Relaxed structures from a DFT study of CH3CH2CH2CH adsorbed on Al/Ru-terminated RuAl(110)

They can include metastable forms and reference structures, such as a clean host or a free molecule. Learned potentials proposed many of the starting structures, and made any amorphous part.

A slab (Al32C4H8Ru32), relaxed in rev-vdW-DF2 with the first 32 atoms held:
76
Lattice="10.3674 0 0 -3.4558 9.7744 0 0 0 25" pbc="T T F"
Ru 0.864 1.222 6
Al 3.456 1.222 6
Ru 6.048 1.222 6
Al 8.639 1.222 6
Al 0 3.665 6
Ru 2.592 3.665 6
Al 5.184 3.665 6
Ru 7.776 3.665 6
Ru -0.864 6.109 6
Al 1.728 6.109 6
Ru 4.32 6.109 6
Al 6.912 6.109 6
Al -1.728 8.553 6
Ru 0.864 8.553 6
Al 3.456 8.553 6
Ru 6.048 8.553 6
Al 0 0 8.116
Ru 2.592 0 8.116
Al 5.184 0 8.116
Ru 7.776 0 8.116
Ru -0.864 2.444 8.116
Al 1.728 2.444 8.116
Ru 4.32 2.444 8.116
Al 6.912 2.444 8.116
Al -1.728 4.887 8.116
Ru 0.864 4.887 8.116
Al 3.456 4.887 8.116
Ru 6.048 4.887 8.116
Ru -2.592 7.331 8.116
Al 0 7.331 8.116
Ru 2.592 7.331 8.116
Al 5.184 7.331 8.116
Ru 0.859 1.228 10.206
Al 3.458 1.216 10.214
Ru 6.053 1.22 10.216
Al 0.006 3.677 10.177
Ru 2.595 3.662 10.207
Al 5.18 3.674 10.202
Ru 7.787 3.662 10.22
Ru -0.875 6.107 10.211
Al 1.718 6.1 10.23
Ru 4.305 6.115 10.2
Al 6.9 6.106 10.213
Ru 0.871 8.547 10.211
Al -1.719 8.551 10.203
Al 3.458 8.572 10.238
Ru 6.044 8.56 10.213
Al 8.64 1.221 10.255
Al 5.186 0.007 12.337
Al 1.752 2.397 12.348
Ru 4.302 2.464 12.297
Al 6.847 2.487 12.269
Ru 0.807 4.796 12.308
Al 3.399 4.898 12.343
Ru 5.993 4.91 12.299
Al 8.59 4.893 12.34
Ru -2.575 7.326 12.293
Al 0.028 7.284 12.35
Ru 2.598 7.331 12.306
Al 5.19 7.344 12.314
Ru -0.847 9.742 12.301
Al -3.408 9.755 12.262
Ru -0.826 2.448 12.425
Ru 7.78 0.052 12.48
C 8.21 1.689 13.814
H 4.706 9.24 14.187
H 7.497 2.423 14.272
H 0.126 0.47 14.799
C 8.329 0.524 14.754
H 6.301 7.917 15.388
C 9.651 0.314 15.498
H 7.487 0.505 15.466
H 9.734 1.118 16.25
C 6.304 8.716 16.15
H 7.239 8.623 16.72
H 5.466 8.528 16.838

A slab (Al32C4H8Ru32), relaxed in rev-vdW-DF2 with the first 32 atoms held:
76
Lattice="10.3674 0 0 -3.4558 9.7744 0 0 0 25" pbc="T T F"
Ru 0.864 1.222 6
Al 3.456 1.222 6
Ru 6.048 1.222 6
Al 8.639 1.222 6
Al 0 3.665 6
Ru 2.592 3.665 6
Al 5.184 3.665 6
Ru 7.776 3.665 6
Ru -0.864 6.109 6
Al 1.728 6.109 6
Ru 4.32 6.109 6
Al 6.912 6.109 6
Al -1.728 8.553 6
Ru 0.864 8.553 6
Al 3.456 8.553 6
Ru 6.048 8.553 6
Al 0 0 8.116
Ru 2.592 0 8.116
Al 5.184 0 8.116
Ru 7.776 0 8.116
Ru -0.864 2.444 8.116
Al 1.728 2.444 8.116
Ru 4.32 2.444 8.116
Al 6.912 2.444 8.116
Al -1.728 4.887 8.116
Ru 0.864 4.887 8.116
Al 3.456 4.887 8.116
Ru 6.048 4.887 8.116
Ru -2.592 7.331 8.116
Al 0 7.331 8.116
Ru 2.592 7.331 8.116
Al 5.184 7.331 8.116
Ru 0.878 1.217 10.2
Al 3.465 1.231 10.23
Ru 6.058 1.224 10.21
Al 8.65 1.224 10.213
Al 0.004 3.658 10.202
Ru 2.588 3.671 10.209
Al 5.177 3.654 10.178
Ru 7.764 3.668 10.218
Ru -0.869 6.111 10.216
Al 1.727 6.116 10.215
Ru 4.325 6.104 10.209
Al -1.729 8.535 10.235
Ru 6.051 8.545 10.213
Ru 0.857 8.559 10.211
Al 3.446 8.554 10.204
Al 6.911 6.109 10.254
Ru 2.583 -0.001 12.307
Al 5.153 0.048 12.349
Ru 7.756 0.006 12.292
Ru -0.813 2.422 12.299
Al 1.782 2.433 12.344
Al 6.958 2.44 12.339
Ru 4.374 2.536 12.309
Al -1.666 4.841 12.267
Ru 0.879 4.867 12.298
Al 0.003 7.327 12.337
Ru 2.579 7.364 12.305
Al 5.136 7.352 12.271
Al 6.902 9.76 12.314
Al 3.431 4.935 12.355
Ru 6.012 4.885 12.425
Ru 7.782 7.276 12.47
C 7.332 5.654 13.814
H 7.352 7.89 14.135
H 8.043 4.939 14.301
C 7.18 6.833 14.723
H 6.134 6.992 15.039
H -1.21 6.641 15.552
H -1.83 9.061 15.807
C -2.217 6.922 15.903
C -2.185 8.311 16.534
H 7.845 6.168 16.649
H 7.182 8.619 16.874
H -1.51 8.34 17.4

A slab (Al32C4H8Ru32), relaxed in rev-vdW-DF2 with the first 32 atoms held:
76
Lattice="10.3674 0 0 -3.4558 9.7744 0 0 0 25" pbc="T T F"
Ru 0.864 1.222 6
Al 3.456 1.222 6
Ru 6.048 1.222 6
Al 8.639 1.222 6
Al 0 3.665 6
Ru 2.592 3.665 6
Al 5.184 3.665 6
Ru 7.776 3.665 6
Ru -0.864 6.109 6
Al 1.728 6.109 6
Ru 4.32 6.109 6
Al 6.912 6.109 6
Al -1.728 8.553 6
Ru 0.864 8.553 6
Al 3.456 8.553 6
Ru 6.048 8.553 6
Al 0 0 8.116
Ru 2.592 0 8.116
Al 5.184 0 8.116
Ru 7.776 0 8.116
Ru -0.864 2.444 8.116
Al 1.728 2.444 8.116
Ru 4.32 2.444 8.116
Al 6.912 2.444 8.116
Al -1.728 4.887 8.116
Ru 0.864 4.887 8.116
Al 3.456 4.887 8.116
Ru 6.048 4.887 8.116
Ru -2.592 7.331 8.116
Al 0 7.331 8.116
Ru 2.592 7.331 8.116
Al 5.184 7.331 8.116
Ru 0.856 1.228 10.209
Al 3.448 1.216 10.225
Ru 6.047 1.222 10.203
Al 8.633 1.222 10.219
Al 5.167 3.648 10.176
Al 0.005 3.664 10.211
Ru 2.588 3.667 10.207
Ru 7.771 3.672 10.22
Ru -0.877 6.111 10.219
Al 1.726 6.106 10.22
Ru 4.323 6.11 10.224
Al 6.906 6.107 10.219
Ru 0.872 8.549 10.204
Ru 6.055 8.544 10.225
Al -1.706 8.583 10.182
Al 3.453 8.56 10.212
Al 5.141 0.019 12.341
Ru 7.741 0.004 12.311
Al 10.313 0.028 12.329
Ru -0.851 2.45 12.307
Al 6.926 2.438 12.343
Ru 4.344 2.476 12.295
Al -1.684 4.863 12.315
Ru 0.878 4.858 12.31
Al 0.037 7.297 12.328
Ru 2.59 7.346 12.307
Al 5.141 7.37 12.326
Al 1.759 2.407 12.352
Al 3.449 4.898 12.351
Ru 6.067 4.912 12.399
Ru -2.585 7.328 12.412
Ru -0.903 9.709 12.363
H -2.05 8.753 13.415
C 6.851 6.163 13.654
H -1.083 4.901 14.966
C 6.68 6.146 15.147
H 5.97 6.962 15.384
H 6.186 5.206 15.459
H -1.864 7.232 15.57
C -1.477 5.132 15.972
C 7.972 6.349 15.963
H 8.362 4.234 16.329
H -0.607 5.298 16.622
H 7.675 6.59 16.997

A slab (Al32C4H8Ru32), relaxed in rev-vdW-DF2 with the first 32 atoms held:
76
Lattice="10.3674 0 0 -3.4558 9.7744 0 0 0 25" pbc="T T F"
Ru 0.864 1.222 6
Al 3.456 1.222 6
Ru 6.048 1.222 6
Al 8.639 1.222 6
Al 0 3.665 6
Ru 2.592 3.665 6
Al 5.184 3.665 6
Ru 7.776 3.665 6
Ru -0.864 6.109 6
Al 1.728 6.109 6
Ru 4.32 6.109 6
Al 6.912 6.109 6
Al -1.728 8.553 6
Ru 0.864 8.553 6
Al 3.456 8.553 6
Ru 6.048 8.553 6
Al 0 0 8.116
Ru 2.592 0 8.116
Al 5.184 0 8.116
Ru 7.776 0 8.116
Ru -0.864 2.444 8.116
Al 1.728 2.444 8.116
Ru 4.32 2.444 8.116
Al 6.912 2.444 8.116
Al -1.728 4.887 8.116
Ru 0.864 4.887 8.116
Al 3.456 4.887 8.116
Ru 6.048 4.887 8.116
Ru -2.592 7.331 8.116
Al 0 7.331 8.116
Ru 2.592 7.331 8.116
Al 5.184 7.331 8.116
Ru 0.857 1.228 10.209
Al 3.456 1.215 10.215
Ru 6.052 1.22 10.215
Al 0.007 3.679 10.177
Ru 2.596 3.66 10.209
Al 5.181 3.674 10.202
Ru 7.788 3.662 10.217
Ru -0.875 6.108 10.21
Al 1.718 6.099 10.23
Ru 4.305 6.114 10.2
Al 6.9 6.105 10.213
Ru 0.871 8.545 10.209
Al -1.718 8.551 10.204
Al 3.458 8.572 10.236
Ru 6.045 8.559 10.214
Al 8.638 1.218 10.257
Al 5.178 0.005 12.326
Ru 4.306 2.465 12.297
Al 6.855 2.486 12.268
Ru 0.809 4.797 12.309
Al 3.402 4.899 12.344
Ru 5.997 4.904 12.3
Al 8.592 4.893 12.339
Ru -2.574 7.326 12.292
Al 0.03 7.284 12.347
Ru 2.6 7.334 12.305
Al 5.194 7.341 12.316
Ru -0.853 9.742 12.303
Al -3.41 9.753 12.268
Ru -0.829 2.449 12.419
Al 1.753 2.397 12.354
Ru 7.767 0.054 12.486
C 8.234 1.673 13.82
H 4.742 9.241 14.206
H 7.532 2.387 14.316
C 8.465 0.515 14.744
H 9.538 0.365 14.948
H 5.765 1.33 15.349
H 2.37 9.329 15.343
C 6.146 0.453 15.896
C 7.661 0.481 16.055
H 7.967 1.365 16.64
H 4.532 9.373 16.628
H 5.655 0.436 16.879

A slab (Al32C4H8Ru32), relaxed in rev-vdW-DF2 with the first 32 atoms held:
76
Lattice="10.3674 0 0 -3.4558 9.7744 0 0 0 25" pbc="T T F"
Ru 0.864 1.222 6
Al 3.456 1.222 6
Ru 6.048 1.222 6
Al 8.639 1.222 6
Al 0 3.665 6
Ru 2.592 3.665 6
Al 5.184 3.665 6
Ru 7.776 3.665 6
Ru -0.864 6.109 6
Al 1.728 6.109 6
Ru 4.32 6.109 6
Al 6.912 6.109 6
Al -1.728 8.553 6
Ru 0.864 8.553 6
Al 3.456 8.553 6
Ru 6.048 8.553 6
Al 0 0 8.116
Ru 2.592 0 8.116
Al 5.184 0 8.116
Ru 7.776 0 8.116
Ru -0.864 2.444 8.116
Al 1.728 2.444 8.116
Ru 4.32 2.444 8.116
Al 6.912 2.444 8.116
Al -1.728 4.887 8.116
Ru 0.864 4.887 8.116
Al 3.456 4.887 8.116
Ru 6.048 4.887 8.116
Ru -2.592 7.331 8.116
Al 0 7.331 8.116
Ru 2.592 7.331 8.116
Al 5.184 7.331 8.116
Ru 0.854 1.22 10.21
Al 3.447 1.212 10.23
Ru 6.034 1.227 10.2
Al 8.629 1.219 10.213
Al 0.01 3.664 10.204
Ru 2.599 3.659 10.211
Al 5.185 3.683 10.235
Ru 7.772 3.673 10.213
Ru -0.869 6.114 10.209
Al 1.729 6.102 10.216
Ru 4.325 6.107 10.216
Ru 0.868 8.547 10.209
Al -1.721 8.564 10.178
Al 3.452 8.56 10.202
Ru 6.059 8.55 10.218
Al 6.913 6.109 10.254
Al 5.13 0.011 12.344
Ru 7.724 0.022 12.299
Al 10.321 0.004 12.339
Ru -0.845 2.438 12.292
Al 1.759 2.396 12.349
Ru 4.328 2.444 12.307
Al 6.922 2.458 12.314
Al -1.68 4.866 12.271
Ru 0.876 4.854 12.305
Al 3.453 4.891 12.336
Ru 2.576 7.351 12.298
Al 5.122 7.377 12.267
Ru -0.918 9.682 12.309
Ru -2.556 7.333 12.424
Al 0.025 7.283 12.355
Ru 6.041 4.942 12.47
C 6.49 6.565 13.812
H 6.467 4.328 14.135
H 5.78 7.281 14.298
C 6.637 5.386 14.722
H 7.681 5.225 15.044
H 4.657 5.59 15.54
H 5.256 3.165 15.794
C 5.66 5.3 15.897
C 5.612 3.91 16.524
H 5.966 6.051 16.646
H 6.608 3.593 16.871
H 4.931 3.886 17.386
